Crystal & Symmetry & Case & Theory & Result \\
\hline
hcp Rh & P6$_3$/mmc, No. 194 & - & r²SCAN & density of states within about 0.2 eV of the Fermi level 1.625 states/eV per atom \\
Li2Zn2AlSb & R3m & -1% uniaxial strain along [0001] & PET-OMAD-S (machine-learned potential) & volume 18 Å³ per atom \\